Calculations on NaCl-type indium(II) selenide with SCAN yield a bulk modulus K of 65 GPa. As measured, it has a bulk modulus of 51.2 GPa (rock-salt, high-pressure phase, equation of state extrapolated to zero pressure, powder XRD).
Calculations on HfP (Fm-3m) with DFT (PBE) yield a bulk modulus K of 147 GPa.
With SevenNet-l3i5 (machine-learned potential), we obtain for Co3 Ni5 Si8 (Pm, no. 6) a bulk modulus K of 173 GPa.
With DFT (r2SCAN), we obtain for Cu1 Zr1 (Pm-3m, no. 221) a bulk modulus K of 125 GPa. As measured, Cu1 Zr1 (amorphous) has a bulk modulus of 121.5 GPa (ultrasonic velocity).
Calculations on Fe2 Ir1 Ni4 Pt1 (Pmm2, no. 25) with PET-OMat-S (machine-learned potential) yield a bulk modulus K of 120 GPa.
With MACE-MPA-0 (machine-learned potential), we obtain for Ag2 Sn1 Te3 (Cc, no. 9) a bulk modulus K of 33 GPa.
Calculations on ordered InP0.75As0.125Sb0.125 (Cm, no. 8) with PET-MAD-S 1.6 (machine-learned potential) yield a bulk modulus K of 60 GPa.
With PET-OMat-S (machine-learned potential), we obtain for NbCr4C5 (R-3m) a bulk modulus K of 238 GPa.
With CHGNet 0.3.0 (machine-learned potential), we obtain for LaPb3 (Pm-3m) (on the lattice of LaIn3) a bulk modulus K of 82 GPa.
With MACE-MPA-0 (machine-learned potential), we obtain for zinc tin trioxide (R32, no. 155) a bulk modulus K of 157 GPa.
Calculations on Hg1 N1 Sr1 (P4_2/mmc, no. 131) with DFT (PBE) yield a bulk modulus K of 50 GPa.
Calculations on Al2 B3 Ga1 N6 (Cm, no. 8) with SevenNet-l3i5+D3(BJ) (machine-learned potential) yield a bulk modulus K of 162 GPa.